bare Cu(111), ordered monolayer of the thiol C6H5F9S (R-SH → RS* + ½ H2, R = 1H,1H,2H,2H-perfluorohexyl), 3.04 molecules per nm², 1 per cell / rev-vdW-DF2 (remark: this kind of calculation missed its lab check; without the metal adatoms that real thiolates bind; such changes were mostly too negative) / change in work function on coating 0.00 eV
hydroxylated α-Al2O3(0001), with 15.3 bridging OH per nm², ordered monolayer of the silanetriol C2H8O3Si (O-H* + R-Si(OH)3 → O-Si(OH)2R* + H2O, R = ethyl), 5.11 molecules per nm², 1 per cell / r²SCAN+rVV10 on rev-vdW-DF2 geometries (remark: this kind of calculation missed its lab check; such changes were mostly too negative; the silanes aren't cross-linked) / change in work function on coating (the step in the vacuum level, with no band bending) 1.06 eV